Calculated properties

crystal  system  functional  remark  result
amorphous InGaZnO4 quenched at 3 K/ps  O atom (bonded to 2 In and 1 Ga at 1.83 to 2.15 Å), melt-quench model no. 7, without defects  DFT (r2SCAN)  such values missed their lab check; a learned potential made the glass  oxygen-17 quadrupolar coupling C_Q 4.60 MHz; quadrupolar asymmetry 0.25
a-InGaZnO (In:Ga:Zn = 10:1:1)  O atom (bonded to 4 In; 3.39 Å from the defect) at interstitial H (charge -1; as a hydroxyl; nearest metals In at 2.6 Å, Ga at 2.7 Å, In at 2.7 Å, In at 2.7 Å and In at 2.8 Å)  HSE06 on r2SCAN geometries  such values missed their lab check; a learned potential made the glass; it may ionize in a larger cell; metals trap two of the electrons, and in HSE06 such forms are almost never as stable as charge +1  oxygen-17 quadrupolar coupling C_Q 1.42 MHz
amorphous In-Zn mixed oxide with a molar In-to-Zn ratio of 1:1  O atom (bonded to 4 In; 2.99 Å from the defect) at an O vacancy holding two H (charge 0; as two H on metals; the missing O was bonded to 4 In; nearest metals In at 2.1 Å, In at 2.1 Å, In at 2.3 Å, In at 2.5 Å and In at 3.5 Å)  LAK on r2SCAN geometries  such values missed their lab check; a learned potential made the glass; includes a lasting rearrangement of the glass  oxygen-17 quadrupolar coupling C_Q 1.58 MHz
amorphous In-Ga mixed oxide with a molar In-to-Ga ratio of 1:5  O atom (bonded to 3 Ga; 2.79 Å from the defect) at interstitial H (charge -1; as H on metal; nearest metals Ga at 1.6 Å, Ga at 2.6 Å, Ga at 3.1 Å, Ga at 3.2 Å and Ga at 3.3 Å)  DFT (r2SCAN)  such values missed their lab check; a learned potential made the glass; usually not the lowest form at this charge  oxygen-17 quadrupolar coupling C_Q 5.35 MHz; quadrupolar asymmetry 0.20
a-InGaZnO (In:Ga:Zn = 3:1:2)  O atom (bonded to 3 In and 1 Ga; 3.18 Å from the defect) at interstitial H (charge -1; as H on metal; nearest metals In at 1.7 Å, Ga at 2.9 Å, In at 3.0 Å, In at 3.4 Å and In at 3.4 Å)  DFT (r2SCAN)  such values missed their lab check; a learned potential made the glass; usually not the lowest form at this charge  oxygen-17 quadrupolar coupling C_Q -2.96 MHz; quadrupolar asymmetry 0.56
amorphous In-Zn mixed oxide with a molar In-to-Zn ratio of 1:3  O atom (bonded to 2 In and 2 Zn; 3.46 Å from the defect) at an O vacancy (charge +2; the missing O was bonded to 4 Zn; nearest metals Zn at 2.4 Å, Zn at 2.5 Å, Zn at 2.6 Å, Zn at 2.6 Å and Zn at 3.3 Å)  HSE06 on r2SCAN geometries  such values missed their lab check; a learned potential made the glass; includes a lasting rearrangement of the glass  oxygen-17 quadrupolar coupling C_Q -2.09 MHz
a-InGaZnO (In:Ga:Zn = 1:1:2)  O atom (bonded to 1 In, 1 Ga and 1 Zn; 3.62 Å from the defect) at an O vacancy holding one H (charge -1; as H on metal; the missing O was bonded to 2 Ga and 1 Zn; nearest metals In at 1.8 Å, Zn at 2.1 Å, Ga at 2.7 Å, In at 3.0 Å and Ga at 3.1 Å)  LAK on r2SCAN geometries  such values missed their lab check; a learned potential made the glass; it may ionize in a larger cell; metals trap two of the electrons, and in HSE06 such forms are almost never as stable as charge +1  oxygen-17 quadrupolar coupling C_Q 4.37 MHz
a-InGaZnO (In:Ga:Zn = 4:2:3)  O atom (bonded to 2 In and 1 Zn; 3.08 Å from the defect) at interstitial H (charge -1; as H on metal; nearest metals In at 1.9 Å, Ga at 2.0 Å, Ga at 2.1 Å, Ga at 2.8 Å and Zn at 3.4 Å)  HSE06 on r2SCAN geometries  such values missed their lab check; a learned potential made the glass; usually not the lowest form at this charge  oxygen-17 quadrupolar coupling C_Q 4.99 MHz
amorphous In-Ga-Zn oxide (In:Ga:Zn = 1:3:2)  O atom (bonded to 3 Ga at 1.86 to 1.99 Å), defect-free, quenched sample 3  LAK on r2SCAN geometries  such values missed their lab check; a learned potential made the glass  oxygen-17 quadrupolar coupling C_Q 4.50 MHz
a-InGaZnO (In:Ga:Zn = 1:2:1)  O atom (bonded to 1 In, 1 Ga and 1 Zn; 3.16 Å from the defect) at interstitial H (charge -1; as a hydroxyl; nearest metals Ga at 2.5 Å, Ga at 2.6 Å, Zn at 2.6 Å, In at 2.8 Å and Ga at 2.8 Å)  LAK on r2SCAN geometries  such values missed their lab check; a learned potential made the glass; it may ionize in a larger cell; metals trap two of the electrons, and in HSE06 such forms are almost never as stable as charge +1; the sign means little, as η is near 1  oxygen-17 quadrupolar coupling C_Q -3.91 MHz
amorphous Ga2O3  O atom (bonded to 3 Ga at 1.80 to 2.01 Å), defect-free, quenched sample 3  r2SCAN with semicore states  such values missed their lab check; a learned potential made the glass  oxygen-17 quadrupolar coupling C_Q 5.84 MHz
a-InGaZnO (In:Ga:Zn = 5:1:3)  O atom (bonded to 1 In, 1 Ga and 1 Zn at 1.84 to 2.18 Å), melt-quench model no. 4, without defects  DFT (r2SCAN)  such values missed their lab check; a learned potential made the glass  oxygen-17 quadrupolar coupling C_Q 5.47 MHz; quadrupolar asymmetry 0.41